Calculated properties

Sr3SiS (Pm-3m)
functional: MACE-MPA-0 (machine-learned potential)
mean atomic volume: 35 Å^3/atom